Calculated properties

Al6Re (space group Cmcm), Al-rich by 0.2 at.% by PBEsol + dilute-defect thermodynamics (remark: the same calculation in r2SCAN missed its lab check on diffusion in compounds; a lower path may exist; may depend on the cell's size) → effective E_a of diffusion by the divacancy mechanism at 300 °C, b direction, sum of formation and migration energies 4.59 eV